{"formula": "an O vacancy with added N near the interface of amorphous Al2O3 on amorphous InGaZn4O7", "case": "6.4 Å into the amorphous InGaZn4O7 from interface 1", "xc": "HISS", "remark": "one site in one model; includes a wider rearrangement of the stack; the same calculation in HSE06 missed its lab check", "(+3/+2) charge transition level above the a-InGaZn₄O₇ VBM [eV]": 1.65, "(+2/+1) charge transition level above the a-InGaZn₄O₇ VBM [eV]": 1.91, "(+2/-1) charge transition level above the a-InGaZn₄O₇ VBM [eV]": 1.95, "(+1/-1) charge transition level above the a-InGaZn₄O₇ VBM [eV]": 1.98}
{"formula": "V_O near the a-HfO₂/a-InGaZn₄O₇ interface", "case": "a-HfO₂ side, 1.0 Å from interface 1, local coordination 2 Hf + 1 Zn", "xc": "HSE06 hybrid DFT", "remark": "one site in one model; one charge is only metastable; a charge may be bound only by the small cell; this method missed its lab check", "(+1/0) charge transition level above the a-InGaZn₄O₇ VBM [eV]": 2.64, "E_C − E_t (+1/0, a-InGaZn₄O₇) [eV]": -0.16, "(+1/0) charge transition level above the a-HfO₂ VBM [eV]": 2.37, "E_C − E_t (+1/0, a-HfO₂) [eV]": 3.19}